| crystal | space group | case | method | remark | E_surf [J/m^2] |
|---|---|---|---|---|---|
| Al2 O1 Y6(111) slab | Fm-3m | slab thickness = 21.8 Å | LDA | doubtful: it includes the strain energy of another functional's geometry | 1.33 |